When Hg2RhTaO6 in R-3 is calculated with DFT (r2SCAN), the mass per unit volume is 10.88 g/cm3, the energy relative to competing phases is 100 meV per atom and the energy of cohesion is 4.55 eV atom⁻¹. When KLiMoO₄ (lithium potassium molybdate) in P6₃ is calculated with DFT (r2SCAN), the mass per unit volume is 3.02 g/cm3, the energy relative to competing phases is -3 meV per atom and the energy of cohesion is 5.08 eV atom⁻¹. We ran DFT (r2SCAN) on HfTi4MnSb2 in I4/mcm and found that its mass per unit volume is 7.52 g/cm3, its energy relative to competing phases is 85 meV per atom, its energy of cohesion is 4.56 eV atom⁻¹ and its Fermi-level density of states is 0.90 per eV per atom. We ran r2SCAN+rVV10 on Ta₅As₃Te₄ in R3m and found that its mass per unit volume is 10.30 g/cm3, its energy of cohesion is 5.58 eV atom⁻¹ and its Fermi-level density of states is 0.43 per eV per atom. We ran r2SCAN+rVV10 on CeNa₂I₆ in R3̄ and found that its mass per unit volume is 4.43 g/cm3, its energy relative to competing phases is 26 meV per atom and its energy of cohesion is 3.07 eV atom⁻¹. When Cr₂F₅ (chromium(II,III) fluoride) in Cmmm is calculated with r2SCAN+U, the mass per unit volume is 1.37 g/cm3 and the energy relative to competing phases is 69 meV per atom. When InScTl₂Se₄ in I4̄2m is calculated with r2SCAN+rVV10, the mass per unit volume is 6.63 g/cm3, the energy relative to competing phases is 89 meV per atom and the energy of cohesion is 3.77 eV atom⁻¹. We ran r2SCAN+D4 on MoSeI in F4̄3m and found that its mass per unit volume is 6.83 g/cm3 and its energy relative to competing phases is -2 meV per atom.